DFT results

## Al2SiO5 in Cmcm, orthorhombic
GGA-PBEsol results
remark: doubtful: it includes the strain energy of another functional's geometry
energy relative to the P-1 structure: 74.91 meV/atom

## AlCu in Pm-3m, cubic
LDA results
remark: doubtful: it includes the strain energy of another functional's geometry
energy relative to the P-1 structure: 77.57 meV/atom